First-principles data

Zr2Co3Ir in R-3m by r2SCAN meta-GGA → shear modulus 74.3 GPa, Young's modulus 195 GPa, Poisson ratio 0.31, density 10.3 g/cm³, hydrostatic bulk modulus 168 GPa, universal anisotropy index 0.45